Calculated properties

CuAlSSe (I212121), +3% equibiaxial strain in (010), other strain components zero; r2SCAN; half-trace of the in-plane stress tensor (compression negative): 4.587 GPa
CaPdBN (P4/nmm), +3% equibiaxial strain in (110), other strain components zero; rMS-RPBEl; half-trace of the in-plane stress tensor (compression negative): 7.792 GPa
In8Ge3 (C2/m), +1.2% biaxial strain parallel to (001); PBEsol; half-trace of the in-plane stress tensor (compression negative): 1.024 GPa
Sr2TaNO3 (Immm), +3% biaxial strain in the (001) plane, other dimensions held; r2SCAN; half-trace of the in-plane stress tensor (compression negative): 9.405 GPa